We ran PBEsol on BaSrTi2O6 (R3m) (+2% biaxial strain in the (0001) plane) and found that its E_strain is 9.711 meV atom⁻¹ and its mean biaxial stress (tension positive) is 6.352 GPa.

When trigonal In2PAs (P3m1) (under biaxial strain of +3% in the (0001) plane, other dimensions fixed) is calculated with r2SCAN, the E_strain is 21.61 meV atom⁻¹ and the mean biaxial stress (tension positive) is 3.948 GPa.

When monoclinic Pt3NiGe2Si2 (Pm) (under uniaxial strain of +2.4% in the [010] direction) is calculated with PBE (remark: doubtful), the E_strain is 3.509 meV atom⁻¹.

When orthorhombic TaTi3Si2Ge2 (Pmmm) (-3% biaxial strain parallel to (100)) is calculated with PBE, the E_strain is 18.31 meV atom⁻¹ and the mean biaxial stress (tension positive) is -6.064 GPa.